Simulation summary

According to PET-OMAD-S (machine-learned potential), rhombohedral Nb2B in R-3m (with the lattice vectors of Zr2B) has a min. optical phonon freq. at Γ (imag. as negative) of -66.83 cm^-1.

According to DFT-PBEsol, tetragonal ordered InP0.5Sb0.5 in I-42d has a min. optical phonon freq. at Γ (imag. as negative) of 45.49 cm^-1, a lattice thermal conductivity at 300 K, averaged over x, y and z of 11.75 W/(m K), a phonon thermal conductivity perpendicular to the c-axis at 300 K of 11.89 W/(m K), a κL,c(300 K) of 11.47 W/(m K) and a direction-averaged lattice contribution to the thermal conductivity at 300 K with every element isotopically pure of 11.79 W/(m K).

According to DFT-PBEsol, monoclinic AgKPCl6 in C2 has a min. optical phonon freq. at Γ (imag. as negative) of 12.66 cm^-1.

According to EAM (force field), cubic AlNi2Ta in Fm-3m has a min. optical phonon freq. at Γ (imag. as negative) of 181.1 cm^-1.

At the PET-MAD-S 1.6 (machine-learned potential) level, rhombohedral CoNi3Nb2 in R-3m (P = 5 GPa) shows a min. optical phonon freq. at Γ (imag. as negative) of 22.43 cm^-1.

At the DFT (r2SCAN) level, rhombohedral SnMg4Se2Te3 in R3m (+2% (0001) biaxial strain) shows a min. optical phonon freq. at Γ (imag. as negative) of 43.72 cm^-1.

At the HSE06+D3(BJ) level, trigonal PtSeTe in P-3m1 (ε_[1-100] = -2.25%, uniaxial) shows a min. optical phonon freq. at Γ (imag. as negative) of 50.13 cm^-1.

According to vdW-DF3-opt1, tetragonal PdTa in P4/nmm has a min. optical phonon freq. at Γ (imag. as negative) of 130.0 cm^-1.